DFT results

Hf2CSn [R3m] by r²SCAN → D(E) averaged from about 0.2 eV below to about 0.2 eV above EF 0.323 states/eV per atom, mean Fermi velocity ⟨vF⟩ 6.869 10⁵ m/s